Computed values

Within r2SCAN+rVV10, a single Co adatom on the Al(111) surface whose outermost layer is one-quarter Ir (remark: a lower site may have been missed; the added element's arrangement is assumed) is found to have a shortest distance to an Al atom at the transition state of the lowest-barrier hop of 2.33 Å, a h_TS of the easiest hop (zero at the clean surface's outermost atom) of 1.78 Å and a Hirshfeld spin moment (absolute value) of the diffusing adatom at the top of the lowest hopping barrier of 1.79 μB.